Computed values

r²SCAN gives SnRhNiLaSb (P4/nmm) a 5s-projected local density of states at the Fermi level per eV per antimony atom of 0.094 and a 5p-projected local density of states at the Fermi level per eV per antimony atom of 0.38.

r²SCAN gives AlAu$_{11}$Ba (C2/m) an average interband contribution to Im(ε) in the 800–2500 nm range of 48.

r2SCAN+rVV10 predicts that Na2SrCeCl8 (P2/m) has a V$_{zz}$ at the Na nucleus of 0.50 ×10²¹ V/m², a Na-site field-gradient asymmetry parameter of 0.56, a modulus of the sodium nuclear quadrupole coupling e²Qq/h of 1.25 MHz, a position of the highest-frequency peak in the sodium NQR spectrum of 0.654 MHz, a V$_{zz}$ at the Sr nucleus of -9.73 ×10²¹ V/m² and a Sr-site field-gradient asymmetry parameter of 0.50.

r2SCAN+U gives Co3B7O13I (R3c) an in-plane (ab) hole effective mass of 8.1 m_e and a hole effective mass along the c axis of 12 m_e.

r²SCAN gives Pt$_9$RuMg$_2$ (P4/mmm) a second-order elastic constant C$_{11}$ of 305 GPa, a second-order elastic constant C$_{12}$ of 168 GPa, a second-order elastic constant C$_{13}$ of 173 GPa, a second-order elastic constant C$_{33}$ of 313 GPa, a second-order elastic constant C$_{44}$ of 115 GPa and a second-order elastic constant C$_{66}$ of 115 GPa.

r2SCAN+rVV10 gives SnHgCu$_2$Te$_2$Se$_2$ (Fmm2) a Bader volume averaged over Cu sites of 16.3 Å^3, a Bader volume averaged over Hg sites of 27.7 Å^3, a Bader volume averaged over Sn sites of 24.3 Å^3, a Bader volume averaged over Te sites of 35.9 Å^3 and a Bader volume averaged over Se sites of 29.7 Å^3.

r²SCAN gives Rh2PdGe2 (P4/mbm) a NN Rh–Ge separation of 2.49 angstrom and a NN Pd–Ge separation of 2.69 angstrom.

r2SCAN+U gives V3O4F2 (Pc) an average net Bader charge per V atom of 2.07 e, an average net Bader charge per O atom of -1.17 e and an average net Bader charge per F atom of -0.78 e.